Computed values

Q: What does r2SCAN+rVV10 give for a free-standing (111) film of 8 cation layers cut from non-polar orthorhombic (Pbcn) Hf0.5Zr0.5O2 (indexed on a 4.9 × 5.7 × 5.2 Å cell, Hf and Zr in alternate planes, bare) (remark: not checked against measurements; it may have no barrier to the lower form; only metastable)?
A: The average cation Bader charge in cation layer 7 (counted from the surface with the higher vacuum level) is 2.68 e and the average cation Bader charge in cation layer 8 (counted from the surface with the higher vacuum level) is 2.62 e.

Q: What does B3LYP-D4/C-PCM give for the aqueous cleavage of the Si-H bond of Si(OH)-H on an edge of a ten-atom cage cut from silicon and capped with H, as on a (100) face (a cluster model of silicon) by NH2O⁻ (3 further explicit waters, etchant at 1 mol/L, associative path) (remark: this method missed its lab check)?
A: The G(top) − G(bottom) at 25 °C for the two points that set the ωB97M-V barrier is 70.8 kJ/mol.

Q: What does PBE0-D3(BJ)//ωB97X-D3(BJ) give for the gas-phase abstraction MoH2(EtCp)2 + CH3 → MoH2(cyclo[C(CHCH3)CHCHCHCH])(EtCp) + CH4 (remark: the same calculation in ωB97M-V missed its lab check on activation energies)?
A: The ΔH‡(298 K) relative to separated reactants on the doublet surface is 22.6 kJ/mol.

Q: What does DFT (r2SCAN) give for Ni substituting for Ga at the P core of a 30° Shockley partial in GaP (gallium phosphide) (space group F-43m) (Burgers vector 1/6⟨112⟩, line along ⟨110⟩, glide plane (111), core structure: glide set, with its core atoms paired along the line, one defect per 15.4 Å of line)?
A: The d<sub>NN</sub>(Ni), bulk, q = -1 is 2.27 Å, the Löwdin partial charge of Ni in the bulk for the -1 charge state is 0.83 e and the Hirshfeld moment on the Ni atom in the bulk crystal (q = -1) is 1.23 μ_B.

Task: estimate the r2SCAN+rVV10 result for the band of the antisymmetric deformation of GeH3 bonded to Si (mixed with the antisymmetric deformation of GeH3 bonded to Ge; 2 modes per cell) at the reacting site after the step Ge2H6(g) → GeH3* + GeH3* (at two bonded surface atoms (bare Si and bare Ge)) on otherwise hydrogen-terminated Si(110) surface (1.3 nm² cell) (remark: the product may have lower forms).
Answer: intensity-weighted band center in the harmonic approximation 887 cm^-1 and harmonic band position after H → D exchange 630 cm^-1

Task: estimate the harmonic transition-state theory on optB88-vdW//rev-vdW-DF2 result for CHCHCHCHC(ads) → CCHCHCHC(ads) + H(ads) on the Pt(111) surface (remark: the same calculation in rev-vdW-DF2 missed its lab check on barriers).
Answer: log10 of the forward rate coefficient in s⁻¹ at 200 °C 8.1, log10 of the forward rate coefficient in s⁻¹ at 300 °C 9.1, log10 of the forward rate coefficient in s⁻¹ at 400 °C 9.9 and log10 k<sub>b</sub> (s⁻¹ per site, unit coverages) at 300 °C 5.1

Task: estimate the DFT (r2SCAN) result for HfO<sub>2</sub> + 6.25 at.% Sc (cation basis), orthorhombic Pbca, antipolar, with 1.56% of O sites empty to balance the dopant charge (clamped to the polar phase's (001) plane at 0% biaxial strain, in its own lowest orientation, one quasi-random Hf30Sc2O63 cell) (remark: not checked against measurements).
Answer: relative energy (polar Pca2_1 film = 0) -10.8 meV per formula unit

Task: estimate the r2SCAN on HSE06 geometries result for the Rh<sub>i</sub> defect in 4H-silicon carbide (4H polytype, charge 0, spin 1/2, about C1 symmetry, nucleus: Si with 4 C at 1.85 to 2.01 Å and 1 Rh at 2.30 Å, 1.93 Å from the atom with the most spin) (remark: the isotropic part lacks core polarization).
Answer: ²⁹Si isotropic hyperfine coupling constant 14.4 MHz and A<sub>dip</sub>(²⁹Si) (A∥ = A<sub>iso</sub> + 2A_dip) 0.56 MHz

Q: What does r2SCAN + T-matrix and Boltzmann transport give for the Ca<sub>C</sub> defect in C (carbon) (space group Fd-3m) (charge +2, 2 unpaired electrons, no free-carrier scattering, 1e20 defects/cm³) (remark: this method missed its lab check on dopants that give free carriers; leaves out scattering by the defect's spin or reorientation; may not be converged in the phonon mesh; rough, as its spin state depends on the k-points)?
A: The phonon heat conductivity at a temperature of 200 K is 650 W m-1 K-1, the phonon heat conductivity at a temperature of 400 K is 422 W m-1 K-1 and the phonon heat conductivity at a temperature of 600 K is 372 W m-1 K-1.

Q: What does LAK with a full core hole on r2SCAN geometries give for an O atom (of a hydroxyl; neighbours Ga at 1.87 Å (which has 5 O), Ga at 1.94 Å (5 O); H at 0.994 Å; 0.99 Å from the defect) at interstitial H (charge +1; as a hydroxyl; nearest metals Ga at 2.4 Å, Ga at 2.4 Å, Ga at 2.6 Å, Zn at 2.7 Å and Zn at 3.1 Å) in a-Ga-Zn-O (cation ratio Ga:Zn = 5:1) (1 eV broadening, energy scale calibrated to ZnO's measured peak) (remark: not checked against measurements; a learned potential made the glass)?
A: The X-ray absorption cross-section σ at O K-edge peak 1 of 2 is 0.99 Mb and the cross section at the 2nd of 2 maxima in the O K-edge NEXAFS is 1.35 Mb.

Task: estimate the RPBE ΔSCF on r2SCAN+rVV10 geometries result for a Cl atom (in Cl3W; bonded to W, and to Ir of the surface; one of 2 alike) of the adsorbed product of the step WCl4* → WCl3* + Cl* (earlier: WCl5 dissociates at its bond to Cl) on bare Ir(111) (coverage 0.98 per nm²) (remark: its lab check passed, but had no case like this; the product may have lower forms).
Answer: E<sub>B</sub>(Cl 2p3/2) (E<sub>F</sub> = 0, calibrated to one experimental line) 198.81 eV

Q: What does r2SCAN+rVV10 give for the added Zr atom (originally bonded to 6 F) carrying 2 OCH3 (the surface has 2 F fewer) on β-ZrF<sub>4</sub>(100) plus one ZrF<sub>4</sub> formula unit (1.54 nm² cell)?
A: The QTAIM charge of the Zr atom is 2.77 e, the sum of the Bader charges of the ligands is -1.09 e, the outward displacement Δz of the zirconium atom is 0.00 Å, the shortest Zr–surface bond length is 2.09 Å and the number of bonds anchoring the zirconium atom to the surface that remain is 3.